monoclinic SnIn(010) [C2/m], 8.5 Å film by PBEsol -> vacuum work function 4.03 eV
hexagonal AlSc2(10-10) [P6_3/mmc], 16.8 Å film by PBEsol -> vacuum work function 3.70 eV